DFT results

- atomic N adsorbed on Mo(110), with half a layer of O in threefold hollows (2×1), coverage 0.89 per nm²: rev-vdW-DF2 shortest bond from adsorbate N to surface Mo 1.96 Å